Simulation summary

We ran ωB97X-D3(BJ) on the gas-phase reaction Ru(tmm)(CO)2 + HOSiH2OSiH2OH → RuH(OSiH2OSiH2OH)(tmm)(CO)2 (second reactant: a molecular model of a pair of neighbouring silanols; surface modeled: silica; tmm: trimethylenemethane) and found that its Hirshfeld charge on the Ru in the first reactant is 0.34 e, its H-O distance (reacting bond in the second reactant) is 0.97 Å and its H-O Mayer bond order (reacting bond in the second reactant) is 0.93.
When an O atom (bonded to 2 In and 2 Zn; 3.84 Å from the defect) at an O vacancy (charge 0; the missing O was bonded to 2 In, 1 Ga and 1 Zn; nearest metals Zn at 1.8 Å, Ga at 1.9 Å, In at 2.6 Å, In at 2.6 Å and Ga at 3.3 Å) in amorphous InGaZnO4 with a low mass density of 4.75 g cm⁻³ is calculated with HSE06 on r2SCAN geometries (remark: such values missed their lab check; a learned potential made the glass), the quadrupole coupling C_Q of ¹⁷O is 2.56 MHz.
We ran r2SCAN+rVV10 on the tetragonal (P42/nmc) phase of HfO2 doped with Al on 6.25% of cation sites, with 1.56% of the O sites vacant for charge compensation (polar-phase (001) in-plane lattice, ε_∥ = +1%, this phase in its lowest-energy epitaxial orientation, single quasirandom Hf30Al2O63 supercell) (remark: not checked against measurements; the tetragonal cell is distorted, and is tetragonal only on average) and found that its mean optical permittivity is 4.60.
We ran rev-vdW-DF2 on an Pt(100) substrate with a pseudomorphic Ag coating (remark: the same calculation in r2SCAN+rVV10 missed its lab check on wetting) and found that its energy per atom to add monolayer 1 from the unstrained bulk metal (negative if it wets) is -0.49 eV, its energy per atom to add monolayer 2 from the unstrained bulk metal is -0.03 eV, its energy per atom to add monolayer 3 from the unstrained bulk metal is 0.01 eV, its change in surface energy from the first monolayer, against the bulk metal is -1.01 J/m², its binding energy per atom of the first monolayer against free atoms (positive if bound) is 3.26 eV and its energy per atom to bury the first monolayer under the substrate's top layer is 0.58 eV.
We ran ωB97X-D3(BJ) on gaseous SiF3(OCH2CF3)⁻ (doublet, anion of: trifluoro(2,2,2-trifluoroethoxy)silane) (remark: the ion is at best metastable) and found that its Hirshfeld charge on the Si atom is 0.24 e, its least positive Hirshfeld charge on one lone F on the central Si is -0.30 e, its most positive Hirshfeld charge on one lone F on the central Si is -0.28 e, its Hirshfeld charge on the 2,2,2-trifluoroethoxo ligand is -0.36 e, its Hirshfeld spin population on the Si atom is 0.71 and its lowest Hirshfeld spin population on one lone F on the central Si is 0.03.
We ran r2SCAN on HSE06 geometries on C at an interstitial site (C(i)) in zincblende Si0.5Ge0.5 (No. 216) (an ordered alloy, charge +1, spin 1/2, about C2v symmetry, nucleus: Ge with 1 C at 1.88 Å and 2 Si at 2.33 Å, 1.88 Å from the atom with the most spin) (remark: sensitive to the k-mesh; rough, as it's sensitive to the k-mesh; the isotropic part lacks core polarization) and found that its isotropic ⁷³Ge hyperfine coupling a is 9.24 MHz and its axial ⁷³Ge hyperfine coupling b (A∥ = a + 2b) is 0.42 MHz.
We ran RPBE//rev-vdW-DF2 on adsorbed MoO2Cl2 on tetragonal MoSi2(112) (Si termination, Si precoverage 16.9 nm⁻²) (simulation cell of 1.24 nm² in the surface plane) (remark: the same calculation in rev-vdW-DF2 missed its lab check on clean surfaces; the surface itself rearranges; the layer rearranges into a lower form than its reference; the layer has a lower arrangement that the search missed) and found that its adsorption energy (negative if bound) is -0.96 eV.
We ran PBEsol on r2SCAN geometries on an extra K atom in silicon-rich hydrogenated amorphous silicon nitride (SiN:H) with 13% H (charge +1, Fermi level at mid-gap, mean over cells' lowest sites) (remark: not checked against measurements; the glass is a bond-switching model) and found that its solution energy (against bulk K) is -1.28 eV and its solution energy (against a free K atom) is -2.21 eV.
We ran ωB97M-V//ωB97X-D3(BJ) on F⁺ elimination from AsFCl⁺ in vacuum to yield AsCl (remark: not checked against measurements) and found that its dissociation energy at 0 K is 13.03 eV.
We ran ωB97M-V//ωB97X-D3(BJ) on the gas-phase ligand exchange WH2Cp2 + AlCl3 → WHCp2Cl + AlHCl2 (remark: not checked against measurements; the saddle lies below the separated products) and found that its activation enthalpy at 298 K (from separated reactants, singlet path) is 35.0 kJ/mol.
When the 8-formula-unit perovskite SrTiO3 cell containing 1 La and 1 Na in place of Sr atoms (energetically preferred among sampled configurations, mechanically free, C2 structure) is calculated with HSE06 on r2SCAN+rVV10 geometries (remark: not checked against measurements), the calculated band gap is 3.57 eV.
We ran r2SCAN meta-GGA on an O atom (bonded to 3 Zn; to 4 Zn without the defect; 3.18 Å from the defect) at an O vacancy (charge +2; the missing O was bonded to 2 Ga and 2 Zn; nearest metals Zn at 1.6 Å, Zn at 2.1 Å, Ga at 2.4 Å, Ga at 2.9 Å and Zn at 3.1 Å) in a-GaZnO (Ga:Zn = 1:2) (remark: not checked against measurements; a learned potential made the glass; includes a lasting rearrangement of the glass; without the cell's charged background, about 0.2 eV higher per unit of positive charge; with the core hole its sign may differ) and found that its initial-state O 1s binding-energy shift (relative to its element's mean in the defect-free film) is -0.56 eV and its initial-state O 1s binding-energy shift (relative to the same atom without the defect) is -0.51 eV.
We ran HSE06 hybrid DFT on a pair made of an O-site vacancy and H at an interstitial site (V(O)–H(i)) in monoclinic hafnium(IV) oxide (No. 14) (lowest formation energy configuration for each q) (remark: the supercell may bias an open shell's anisotropy; not checked against measurements) and found that its slope of the formation energy with tensile biaxial strain in the (001) plane (charge -2, Fermi level at the valence band top) is -151 meV/% and its slope of the formation energy with tensile strain under uniaxial stress along [100] (charge -2, Fermi level at the valence band top) is -106 meV/%.
When N at an interstitial site (N(i)) in magnesium monoxide (ground-state configuration along the migration path) is calculated with r2SCAN meta-GGA (remark: a rival form or path lies close; not checked against measurements), the relaxation volume (charge -1, Fermi level at the valence band top) is 18.0 Å³ and the relaxation volume (charge -1, Fermi level at the conduction band bottom) is 8.2 Å³.
When a C atom (bonded to 3 H and In; one of 3 alike) of intact adsorbed InMe3 on a-Si3N4 with 4.3 NH2/nm² and 4.3 NH/nm² (adsorbed at a surface density of 0.86 × 10¹⁴ per cm²) is calculated with r2SCAN+rVV10 (remark: one small patch, and a learned potential made the glass; the surface is metastable, as it has a lower form; at best metastable, as a reacted form is lower), the bond length C-H is 1.09 Å, the bond length C-In is 2.19 Å and the height above the adsorbate-free surface's top heavy atom is 0.2 Å.
We ran r2SCAN meta-GGA on the O–O complex, with each O sitting off-centre in its own Ni vacancy, in nickel monoaluminide (No. 221) (CsCl prototype, 108-site cell, d(O–O) = 2.52 Å vs 4.05 Å between their ideal sites, 2 host neighbors in common, each O in 4 Al + 1 Ni coordination) (remark: not checked against measurements; may include binding to the vacancy beside O; the interaction reaches far, so further shells and periodic images may matter) and found that its binding energy (positive if they attract) is 0.505 eV.
When CaZn5 (No. 191) ((0001) single crystal, transport along [11-20], fully diffuse surface scattering (p = 0)) is calculated with r2SCAN + a Boltzmann size-effect model (remark: not checked against measurements; its bulk resistivity comes from a calculation that missed its lab check), the square-wire resistivity at 295 K (5 nm wide) is 28.7 μΩ cm, the square-wire resistivity at 295 K (10 nm wide) is 22.0 μΩ cm and the square-wire resistivity at 295 K (20 nm wide) is 18.3 μΩ cm.
When the reaction TiCpCl3* → Ti(cyclo[CCHCHCHCH])Cl3* + H* on Al-terminated γ-TiAl(110) is calculated with r2SCAN+rVV10//rev-vdW-DF2 (remark: this method puts whole depositions too far uphill; the energy of spin polarization is rev-vdW-DF2's; the slab's lower magnetic state isn't used), the reaction energy (each species adsorbed separately) is -0.94 eV.
We ran DD-PBE0 on amorphous gallium zinc oxide (5:1 Ga:Zn) with one O replaced by F (O site, d(Ga–O) = 1.85, 1.85, 1.89 Å in the defect-free cell, E_F = E_CBM, chemical potentials from ½F2 and ½O2) (remark: a learned potential made the glass; not checked against measurements; one site in one model; the ion has left its site, so it's more like an interstitial near a neutral vacancy) and found that its formation energy (charge -1) is -0.24 eV.
We ran rev-vdW-DF2 on layer of O adatoms on the Si-terminated (110) surface of Mo3Si (simulation cell of 1.35 nm² in the surface plane) (remark: the surface itself rearranges; may be far too high, as forms that rebuild the surface were set aside) and found that its work function (17.0 per nm²) is 6.03 eV and its mean Bader charge per adsorbate (17.0 per nm²) is -1.36 e.
We ran rev-vdW-DF2 on one magnesium atom incorporated on the scandium sublattice of Al3Sc at 2.6 Å below the Al/Sc-terminated (111) face and found that its height of Mg above the clean surface's top atoms is -2.39 Å, its displacement of Mg from the lattice site is 0.20 Å, its distance from Mg to the nearest Al is 2.89 Å, its Bader charge of Mg is 1.46 e and its largest displacement of a host atom is 0.07 Å.
When randomly placed interstitial O atoms in Ru (P63/mmc) (12.0 per 100 lattice sites) is calculated with DFT (PBEsol), the density of states at the Fermi level is 0.81 states/(eV atom).
We ran PBEsol on r2SCAN+rVV10 geometries on the short-circuited W(110)/Pca2_1-Hf0.5Zr0.5O2(001)/W(110) heterostructure (8 cation planes thick, ordered alloy, bcc W strained to fit the film, abrupt single-domain model, polarization counted from cubic fluorite, with 1/2 H added for each outermost cation at its top interface, at the bottom electrode) (remark: the same calculation in r2SCAN+rVV10 missed its lab check; includes any change in the interface's bonding) and found that its change in the electron barrier on polarization switching (pointing away from the electrode minus toward it) is -0.26 eV.
We ran ωB97M-V//ωB97X-D3(BJ) on the splitting of a free ClCN molecule into neutral CN and Cl fragments (parent molecule: cyanogen chloride) (remark: not checked against measurements) and found that its bond dissociation energy at 0 K is 4.63 eV.